PBE gives Ta2ZrN3 (P-6m2) a density of states within about 0.4 eV of the Fermi level of 0.382 states/eV per atom.

PBEsol gives TiTaSi$_{4}$ (titanium tantalum silicide) (C2/m) (+1% biaxial strain parallel to (001)) a density of states within about 0.4 eV of the Fermi level of 0.415 states/eV per atom, an energy relative to the unstrained cell of 2.015 meV/atom and a mean in-plane stress, positive in tension of 2.309 GPa.